At the DFT-r2SCAN level, hexagonal LaRhPb (P6̄2m, #189) shows a shear modulus of 20 GPa and a Young's modulus of 55 GPa. According to r2SCAN+rVV10, monoclinic Ba₃Sn₂O₅(OH)₄ (C2/m, #12) has a shear modulus of 60 GPa and a Young's modulus of 151 GPa. At the DFT-r2SCAN level, tetragonal ScZrBi (I4/mmm, #139) shows a shear modulus of 24 GPa and a Young's modulus of 67 GPa. According to DFT-PBE, Sc2Zr2NbGa3 (I4/m) has a shear modulus of 51 GPa and a Young's modulus of 131 GPa. According to DFT-PBE, Sc3NiC4 (Immm) has a shear modulus of 121.2 GPa and a Young's modulus of 295 GPa. According to DFT-r2SCAN, monoclinic BiMg₂AlO₆ (C2/m, #12) has a shear modulus of 64 GPa and a Young's modulus of 162 GPa. According to DFT-r2SCAN, tetragonal CaC₄O₄ (I4₁/amd, #141) has a shear modulus of 19 GPa and a Young's modulus of 52 GPa. According to DFT-r2SCAN, MoNi (P21/m) (no spin) has a shear modulus of 89.4 GPa and a Young's modulus of 240 GPa. At the DFT-r2SCAN level, hexagonal HfNiP (P6₃/mmc, #194) shows a shear modulus of 104 GPa and a Young's modulus of 265 GPa. At the r2SCAN+rVV10 level, tetragonal PbICl (P4/nmm, #129) shows a shear modulus of 9.5 GPa and a Young's modulus of 26.2 GPa. According to DFT-r2SCAN, rhombohedral YInTe₂ (R3̄m, #166) has a shear modulus of 21 GPa and a Young's modulus of 51 GPa. According to DFT-r2SCAN, Re2C (P63/mmc) has a shear modulus of 282 GPa and a Young's modulus of 693 GPa. At the DFT-r2SCAN level, RuP (Pnma) shows a shear modulus of 101 GPa and a Young's modulus of 260 GPa. According to DFT-r2SCAN, orthorhombic Sc₃BeC₄ (Immm, #71) has a shear modulus of 128 GPa and a Young's modulus of 305 GPa. According to DFT-r2SCAN, rhombohedral PdAlO₂ (R3̄m, #166) has a shear modulus of 103 GPa and a Young's modulus of 265 GPa. According to DFT-r2SCAN, V4InGeC2 (P-6m2) has a shear modulus of 111 GPa and a Young's modulus of 276 GPa.